First-principles data

crystal  case  theory  remark  energy of the transition state less that on the clean surface, both relative to the gas [eV]
N2O* dissociation to NO* + N* on CO/Mo(110) with 10.7 CO species/nm²  in-plane cell area 1.12 nm²  r²SCAN+rVV10//rev-vdW-DF2  the same calculation in rev-vdW-DF2 missed its lab check on clean surfaces' barriers; the barrier may be too high, as the path starts above the reactants' lowest state; the clean surface's value is doubtful  1.74